Simulation summary

| formula | system | theory | remark | electronic energy of the intermediate relative to the separated reactants (with the bond whole and no new group other than water on the metal after the oxidant has split) [kJ/mol] |
|---|---|---|---|---|
| the aqueous oxidation of the Ga-P bond of Ga(OH)2(H2O)-PH2 (a cluster model of GaP) by Br2 | 3 further explicit waters, etchant at 1 mol/L, multistep oxidation | ωB97M-V/SMD//B3LYP-D4 | this method missed its lab check; includes the metal's uptake of water; the metal may hold too few waters | -246.6 |